DFT results

Within one-shot HSE06 on r2SCAN+rVV10 orbitals and geometries, an isolated slab with 6 metal-atom layers built from bulk ferroelectric Pca21 HfO$_2$ in the (101) orientation (polar along c, F⁻ addition (positive face) paired with O-to-F exchange (negative face), 1 of each per cell, in-plane area 36 Å²) (remark: not checked against measurements; the k-mesh can miss a band edge) is found to have an ionisation energy E$_I$ on the P+ side of 7.87 eV, an ionization energy of the negative polar surface of 8.28 eV, a depth of the conduction band minimum below the vacuum level of the positive polar face of 2.39 eV, an EA (negative polar face) of 2.80 eV and a calculated bandgap (counting any surface states) of 5.47 eV. An In atom (with a share of the trapped electrons; neighbours O at 2.08, 2.15 and 2.33 Å; nearest metal Zn at 2.64 Å; 1.46 Å from the defect) at an O vacancy holding one H (charge -1; as H on metal; the missing O was bonded to 1 In, 1 Ga and 1 Zn; nearest metals In at 1.5 Å, Ga at 1.7 Å, Zn at 1.9 Å, Zn at 3.4 Å and Zn at 3.4 Å) in a-InGaZnO$_4$ at a low density of 5.24 g/cm³ was studied in HSE06 ΔSCF on r2SCAN geometries (remark: not checked against measurements; a learned potential made the glass; metals trap two of the electrons, and in HSE06 such forms are almost never as stable as charge +1; without the cell's charged background, about 0.2 eV higher per unit of positive charge), where its In 3d chemical shift in binding energy, referenced to the average of all In sites in the defect-free film equals -0.45 eV. Within RPBE//r2SCAN+rVV10, the reaction O-H* + SiHCl3 → O-SiHCl2* + HCl (first ligand exchange) on amorphous SiO$_2$ with a surface OH concentration of 4.1 per nm² (in-plane supercell area 1.45 nm²) (remark: not checked against measurements; one patch of a glass that a learned potential made) is found to have a reactant adsorption energy (negative if bound) of 0.32 eV, an energy of the separated products relative to the separated reactants of 0.03 eV, a reaction energy at the most stable site found, from separated reactants to separated products of -0.04 eV, a ΔE$_{rxn}$ from the separated reactants to the adsorbed products, prior to desorption of 0.08 eV and an E$_{des}$ of the gaseous product of -0.05 eV. Within B2GP-PLYP-D3(BJ)//ωB97X-D3(BJ), the gas-phase dissociative ionization e⁻ + Ni(EtCp)H → NiH + EtCp⁺ + 2 e⁻ (remark: not checked against measurements; spin-contaminated; a ground state's spin is unsure) is found to have a thermochemical threshold E$_{th}$(0 K) of 10.90 eV. A surface Ru atom (bonded to 9 Ru, and to 2 C of the adsorbate; 0.1 Å above the adsorbate-free surface's top heavy atom) beside intact adsorbed hexafluorobutadiene on bare Ru(0001) surface (θ = 0.99 nm⁻²) was studied in PBEsol ΔSCF on r2SCAN+rVV10 geometries (remark: its lab check passed, but had no case like this), where its binding energy E$_b$ of the ruthenium 3d5/2 level with respect to the Fermi energy after calibration to one experimental line equals 279.78 eV and its E$_B$(Ru 3d5/2) − E$_B$(substrate Ru 3d5/2) equals -0.21 eV. The reaction SiCl3* + H* → SiCl2* + HCl(g) (elimination from an adsorbed fragment; the group's Cl leaves with the other site's H) at neighbouring atoms of two dimers in one row (Si-SiCl3 and Si-H) on otherwise hydrogen-covered silicon (001)-(2×1) surface (in-plane supercell area 2.36 nm²) was studied in HSE06-D3(BJ)//r2SCAN+rVV10 (remark: not checked against measurements; a lower path may exist; the path's product lies well above the lowest), where its energy barrier of the reverse surface reaction, from adsorbed products equals 0.12 eV and its overall reaction barrier, maximum energy rise from any state to a subsequent state, including product desorption equals 3.46 eV. MoF5 adsorbed on Mo(111) was studied in r2SCAN+rVV10//rev-vdW-DF2 (remark: the same calculation in rev-vdW-DF2 missed its lab check; some starts fell apart, so it may be short-lived), where its surface binding energy of the adsorbate, E$_b$ (negative if bound) equals -5.63 eV and its E$_{form}$ (ref. Mo(s), HF(g), H$_2$(g)) equals -6.48 eV. Within HSE06, the O$_{\mathrm{i}}$-O$_{\mathrm{i}}$ complex in alpha-Al$_2$O$_3$ (charge -1, spin 1/2, about C1 symmetry, nucleus: O with 1 O at 1.40 Å and 3 Al at 1.81 to 2.24 Å, part of the defect, 2.28 Å from the atom with the most spin) (remark: this charge is never the stable one) is found to have an a$_{iso}$(¹⁷O) of 14.4 MHz, an anisotropic ¹⁷O hyperfine coupling constant b (A∥ = a + 2b) of -1.09 MHz, an electric quadrupole interaction constant eQV_zz/h of O-17 of -17.7 MHz, an asymmetry of the EFG tensor of 0.23, a net spin within the atom's Voronoi cell of 0.002 electrons and a net s-electron spin within the atom's projector augmented-wave sphere of -0.001 electrons. The reaction InBr3* → In vacancy + InBr3(g) at a top In atom (originally bonded to 3 O and 3 F) on fluorinated bixbyite In2O3(111), with 3.4 F per nm² (1.78 nm² cell) was studied in ωB97M-V//r2SCAN+rVV10 (remark: not checked against measurements; a state may be metastable), where its etch product desorption energy equals 5.66 eV. Within PBE0-D3(BJ)//ωB97X-D3(BJ), gaseous Zr(MeCp)2Me(OMe) (name: methoxo(methyl)bis(methylcyclopentadienyl)zirconium) (remark: not checked against measurements) is found to have a vertical ionization energy of 7.57 eV and an IE_ad of 7.25 eV. Si vacancy in Rh2Si [Pnma] was studied in r2SCAN, where its point-defect relaxation volume from a 192-site supercell calculation equals -6.2 Å3 and its minimum distance between the vacant lattice site and Rh equals 2.28 Å.